compound; space group; system; method; remark; result
W₃Nb₂; I4/mmm; -; vdW-DF; -; theoretical band gap 0.00 eV
Fe3Ir3AsP2; Pm; -; DFT-PBE; -; energy of formation -0.22 eV/atom
Ge2SSe; P1; -; rVV10; -; energy of formation -0.34 eV/atom
CrMn₂GaN; P4/mmm; P4/mmm-ordered, unlike-pair fraction 33%; SevenNet-l3i5 (machine-learned potential); -; "shear modulus (Hill average) 91.31 GPa; Young's modulus (Hill average) 235.8 GPa; highest zone-centre vibration of the computed cell 761.0 cm⁻¹; energy relative to the Pmm2 order 3.706 meV/atom; Poisson's ratio (Hill average) 0.291; longitudinal speed of sound in a polycrystal 6.418 km/s"
Y₂PTe₂S; P3̄m1; at a pressure of 4 GPa; DFT (r2SCAN); -; change in volume -5.375 %
K4NaAgCl6; Cmmm; +3.38% shear strain between [010] and [001]; MACE-MPA-0+D3(BJ) (machine-learned potential); -; "energy relative to the unstrained cell 0.624 meV/atom; shear stress 0.216 GPa"
HfV₃N₄; P4/mmm; -; GFN1-xTB (tight binding); -; bulk modulus 206 GPa
ordered GeSTe₀.₇₅Se₀.₂₅; -; atomically thin sheet; DFT (LDA); doubtful; work function 4.87 eV